First-principles data

## Rh atom inserted into amorphous GeS2, charge 0, mean over cells
DFT-r2SCAN results
remark: a learned potential made the glass; the guest binds to a flaw of the glass in some cells
Bader charge on the rhodium (Rh) atom before migration: 0.19 e
net magnetic moment (spin) before the hop: 1 μB
shortest interatomic distance to Rh in the initial state of migration: 2.32 Å
deformation energy of the glass, initial site of the hop: 1.43 eV

## O-vacancy center near the dielectric/semiconductor interface of HfO2/SiO2/s-Si0.75Ge0.25(001) (strained to Si), 2.8 Å into the amorphous SiO2 from interface 1, the upper (001) face of Si0.75Ge0.25 against SiO2, at a site bonded to 2 Si, Fermi level at the VBM of Si0.75Ge0.25, against O2 molecules
HISS results
remark: one site in one model; not checked against measurements
E_f (q = 0): 6.64 eV

## zinc-blende gallium monoarsenide (F-43m, no. 216), Si–vacancy defect pair (SiAs–VGa), net spin 1 μB at charge -1 and 0 μB at charge -2
DFT-HSE06 results
remark: one charge is never the lowest (negative U)
generalised configuration coordinate offset ΔQ between the -1 and -2 charge states: 2.39 amu^½ Å
maximum ionic displacement between the -1 and -2 charge states: 0.10 Å

## hexagonal lanthanum sesquioxide, Si on the La site (SiLa), charge 0, spin 1/2, about Cs symmetry
PBEsol on HSE06 geometries results
remark: this charge is never the stable one; probably depends on the cell's size
combined contribution of all lanthanum atoms to the net spin magnetisation: 0.58 electrons
combined contribution of all oxygen atoms to the net spin magnetisation: 0.42 electrons
combined contribution of all silicon atoms to the net spin magnetisation: 0.00 electrons

## dissociation of adsorbed CH2CHCH(CH2)O into adsorbed CH2CCH(CH2)O and H on Rh(100)
r2SCAN+rVV10//rev-vdW-DF2 results
remark: not checked against measurements
reaction energy with each species adsorbed separately: 0.08 eV

## amorphous In-Ga-Zn oxide (In:Ga:Zn = 2:2:1), hydroxyl's O at interstitial H (charge -1; with two electrons trapped on metals)
LAK ΔSCF on r2SCAN geometries results
remark: a learned potential made the glass; some sites may ionize in a larger cell; some sites aren't minima in HSE06; some sites include a lasting rearrangement of the glass; most sites are probably less stable than at charge +1
O 1s XPS BE shift variability between sites (1 SD, n = 33): 0.50 eV

## otherwise H-terminated Si(001)-(2×1) with rebonded SB steps, reaction Cl* + H* → HCl(g) (recombinative desorption) at the two atoms of the upper terrace's last dimer (Ge-Cl and Ge-H), 4.73 nm² cell
r2SCAN+rVV10 results
remark: this method missed its lab check on barriers; no saddle was found
E_a: 2.18 eV

## decomposition of Si3H8* into SiH3SiH2SiH2* and H* over Si-terminated C54 TiSi2(111) with N(CH3)2 preadsorbed at 3.7 × 10¹⁴ cm⁻², 1.36 nm² cell
rev-vdW-DF2 results
remark: this method missed its lab check on clean surfaces' barriers; the surface itself rearranges; the layer rearranges into a higher form than its reference, and a lower one may exist; any barrier to entering the layer is left out
energy of the activated complex relative to the reactant in the gas phase: 0.46 eV

## a-SiO2 slab with a trimethylsilyloxy surface density of 2.1/nm² and a surface OH density of 2.1/nm², etch step (*O)3Si(OSi(CH3)3) + HF(g) + NH3(g) → (*O)2SiF(OSi(CH3)3) + *OH + NH3(g) (HF breaking the Si-O back bond, with NH3 as the proton's relay), at the Si that starts bonded to O at 1.59, O at 1.61, O at 1.65 and O at 1.65 Å, whose 1.61 Å bond breaks, 1.45 nm² cell
r2SCAN+rVV10 results
remark: this method missed its lab check on barriers; one patch of a glass that a learned potential made; one site of one small amorphous model
energy barrier from the adsorbed reactants to the transition state: 0.86 eV
E(TS) − E(separated reactants): -0.69 eV
activation energy of the reverse reaction starting from the adsorbed products: 0.22 eV

## SiH2Cl2* → SiHCl2* + H* on the Si-terminated CoSi2(111) surface with 1.8 PF3/nm² preadsorbed, 1.12 nm² cell
optB88-vdW//rev-vdW-DF2 results
remark: the same calculation in rev-vdW-DF2 missed its lab check on clean surfaces' barriers
energy barrier for the surface reaction from the adsorbed initial state: 0.67 eV
reverse activation barrier from the separately adsorbed products: 1.34 eV
energy of the activated complex relative to the reactant in the gas phase: 0.13 eV

## Mo(100) with one top-layer Mo atom replaced by Rh
r2SCAN+rVV10 on rescaled rev-vdW-DF2 geometries results
remark: the same calculation in rev-vdW-DF2 missed its lab check on pure metals
reaction energy ΔE for host + Rh(s) → Rh-substituted host + Mo(s): -1.05 eV
seg. energy (ref. like site at depth 4.6 Å, negative favors this site): -1.45 eV

## MgO (Fm-3m), interstitial Zn, neutral
PBEsol (partly with r2SCAN force constants) + T-matrix results
remark: not checked against measurements
first (lowest) phonon-scattering resonance frequency, from phase shifts, whether sharp or broad: 3.2 THz

## monoclinic HfO2 (P21/c), Ta on Hf's site next to interstitial H, charge +1, spin 1/2, about C1 symmetry, nucleus: Hf with 7 O at 2.04 to 2.24 Å, 3.41 Å from the atom with the most spin
PBEsol on HSE06 geometries results
remark: this charge is never the stable one
spin density integrated over the atom's Voronoi cell: 0.006 electrons

## RuSi (Pm-3m), dissolved Cu, rich limits set by the pure elements or spontaneous vacancies, ignoring other compounds
PBEsol on r2SCAN geometries results
remark: the same calculation in r2SCAN missed its lab check; this route is in doubt
equilibrium activation energy for diffusion by the Ru vacancy mechanism, relative to its most stable site (Ru-rich limit): 6.95 eV
Q (V_Ru mechanism, equilibrium, Si-rich, from the most stable site): 4.19 eV

## bare Ir(111), band of the symmetric C-H stretch of CH2 bonded to two C (2 modes per cell) at the reacting site after the step Ru(EtCp)2 → C14H17Ru* + H* (Ru(EtCp)2 dissociates at a C-H bond of an ethyl's CH3), 1.0 nm² cell
r2SCAN+rVV10 results
remark: such values missed their lab check in r2SCAN+rVV10; the product may have lower forms
harmonic wavenumber of the lowest mode in the band: 2963 cm-1
position of the band's highest-lying mode in the harmonic approximation: 2970 cm-1

## beta-trisilicon tetranitride, Tc on the Si site (TcSi), charge 0, spin 1/2, about Cs symmetry
r2SCAN on HSE06 geometries results
combined contribution of all nitrogen atoms to the net spin magnetisation: 0.25 electrons
combined contribution of all silicon atoms to the net spin magnetisation: 0.04 electrons
combined contribution of all technetium atoms to the net spin magnetisation: 0.71 electrons

## the reactant complex of the gas-phase protolysis Zr(NH2)Cl3 + NH3 → Zr(NH2)2Cl2 + HCl, singlet
ωB97X-D3(BJ) results
H-Cl internuclear distance for the bond formed in going from reactants to products: 3.09 Å
MBO(H–Cl) for the bond formed during the reaction: 0.00

## bimolecular gas-phase exchange PtF6 + TiCl4 → PtClF5 + TiCl3F
r2SCAN-D4//ωB97X-D3(BJ) results
remark: not checked against measurements; strong spin-orbit coupling is left out
ΔH‡(298 K) relative to separated reactants on the triplet surface: 0.3 kJ/mol

## alpha-aluminum(III) oxide, Rh at an interstitial site (Rh_i), charge 0, spin 1/2, about C1 symmetry, nucleus: O with 4 Al at 1.89 to 2.01 Å and 1 Rh at 2.41 Å, 2.41 Å from the atom with the most spin
r2SCAN on HSE06 geometries results
spin density integrated over the atom's Voronoi cell: 0.050 electrons

## Yb substituting for Ga at the 180° domain wall on (21-30) in wurtzite GaN, an IDB* with a kink every 2½ cells, whose step moves those kinks, charge 0, one defect per 87 Å² of wall
LDA on r2SCAN+rVV10 geometries results
remark: not checked against measurements
energy barrier for the DW to step through the point defect, easy direction of motion: 0.870 eV
energy barrier for the DW to step through the point defect, hard direction of motion: 0.881 eV
overall activation energy for the domain wall to cross the defect, easier direction: 1.276 eV
overall DW propagation barrier across the defect site (harder direction): 1.347 eV
energy barrier for moving the defect-free domain wall over the same wall area: 1.146 eV

## gas–solid reaction NiCl2(g) + HCOOH(g) -> Ni(s) + CO2(g) + 2 HCl(g)
ωB97M-V with measured sublimation enthalpies results
remark: this method missed its lab check
ΔH_rxn(298 K): -1.32 eV

## clean (10-10) face of AlN, neutral Ca atom on Al's site, 1.23 nm² cell
r2SCAN+rVV10 results
remark: this method missed its lab check; includes a rearrangement of the surface
surface segregation energy from the 6th atomic layer, negative if favorable: -3.61 eV
total-energy difference E_2nd layer − E_6th layer: -0.59 eV
E_seg(6→3), negative = favourable: -0.65 eV
segregation energy to the 4th atomic layer from the 6th (negative = energetically favored): -0.44 eV

## gas-phase dissociation Zr(OMe)4(NHMe2) → Zr(OMe)3(NHMe2) + OCH3
PBE0-D3(BJ)//ωB97X-D3(BJ) results
remark: not checked against measurements
bond strength (BDE, 0 K): 4.60 eV

## otherwise clean Si(001)-2×1, band of the bend of SiH bonded to two Ge and Si (the higher in wavenumber of 2 such; one mode per cell) at the reacting site after the step SiH2* → SiH* + H* (bridging neighbouring atoms of two dimers in one row (Ge and Ge)), 2.4 nm² cell
DFT-PBEsol results
remark: the product may have lower forms
harmonic frequency: 586 cm-1